DFT results

Within PBE+D3(BJ), NaK5S3 [P-62m] (remark: doubtful: it includes the strain energy of another functional's geometry) is found to have an E_form of -1.02 eV per atom. Within PET-MAD-S 1.6 (machine-learned potential), NbTi2N3 [Immm] is found to have an energy per atom referenced to the Pmmm atomic arrangement of -9.216 meV atom⁻¹. BC2P [Pmm2] was studied in DFT-PBEsol (remark: doubtful: the gap is so narrow that the bands may be crossed or inverted), where its calculated electronic band gap equals 0.06 eV. Within PET-OMat-S (machine-learned potential), Al9Ru2 [P21/c] is found to have a V/N of 16.5 Å³ per atom. Within DFT-PBE, AgAl [P4/mmm] is found to have an E_form of -0.02 eV per atom. Within DFT-PBEsol, InScYN3 [I4mm] ((100) plane strained biaxially by -1%) is found to have a strain energy per atom of 3.059 meV atom⁻¹ and a half-trace of the in-plane stress tensor (compression negative) of -3.872 GPa. Nb2AlAsS4 [P-3m1] was studied in DFT-PBE, where its E_form equals -0.78 eV per atom. Within DFT-PBEsol, AlGaB2N4 [Amm2] is found to have a direction-averaged hole mass mh (harmonic mean) of 0.618 mₑ, a GH of 179.3 GPa, a Young's modulus (Voigt–Reuss–Hill average) of 439.4 GPa, a ν (Hill average) of 0.225 and an empirical Vickers hardness estimate of 27.07 GPa.